First-principles data

Calculations on Ag2 Cl6 Ir1 (R-3) with optB86b-vdW yield a density of states within about 0.2 eV of the Fermi level of 0.962 states/eV per atom.

With GGA-PBEsol, we obtain for a two-dimensional structure of O6 S1 W1 a density of states within about 0.2 eV of the Fermi level of 0.223 states/eV per atom.

Calculations on ZrTe (zirconium monotelluride) (P-6m2) with HSE yield a density of states within about 0.2 eV of the Fermi level of 0.086 states/eV per atom.

Calculations on C1 Ge3 Si1 (Imm2) with GGA-PBEsol yield a density of states within about 0.2 eV of the Fermi level of 0.052 states/eV per atom.

Calculations on ZrTi3Si3Ge (Pm) (+1.8% shear strain between [100] and [010]) with HSE yield a density of states within about 0.2 eV of the Fermi level of 0.246 states/eV per atom.

With DFT-LDA, we obtain for Al1 La1 Zn3 (I4mm) (uniaxial strain ∥ [110]: +1.6%) a density of states within about 0.2 eV of the Fermi level of 0.445 states/eV per atom, an energy relative to the unstrained cell of 1.397 meV/atom and a uniaxial stress, positive in tension of 1.487 GPa.

Calculations on Al3 Pt2 (P-3m1) (uniaxial strain ∥ [11-20]: -2%) with GGA-PBEsol yield a density of states within about 0.2 eV of the Fermi level of 0.172 states/eV per atom, an energy relative to the unstrained cell of 4.175 meV/atom and a uniaxial stress, positive in tension of -3.894 GPa.

Calculations on ZrIr2Co (P4/mmm) (-2.4% biaxial strain in the (100) plane) with GGA-PBEsol (remark: doubtful: the average over energy may be far from the value at the Fermi level itself, and can even change the other way) yield a density of states within about 0.2 eV of the Fermi level of 0.864 states/eV per atom.

Calculations on LaNiAs2 (P4/nmm) (-1% biaxial strain in the (001) plane) with HSE yield a density of states within about 0.2 eV of the Fermi level of 0.430 states/eV per atom, an energy relative to the unstrained cell of 2.360 meV/atom and a mean in-plane stress, positive in tension of -1.537 GPa.

Calculations on Au1 Ga1 (Pnma) with HISS (remark: doubtful: it relaxed to a cell whose proportions differ from the given one's by over 8%) yield a density of states within about 0.2 eV of the Fermi level of 0.239 states/eV per atom.

With r²SCAN, we obtain for MnP-type vanadium monosulfide a density of states within about 0.2 eV of the Fermi level of 0.878 states/eV per atom.

With GGA-PBEsol, we obtain for Hf3 Ta1 Ti4 (P4/mmm) a density of states within about 0.2 eV of the Fermi level of 1.536 states/eV per atom.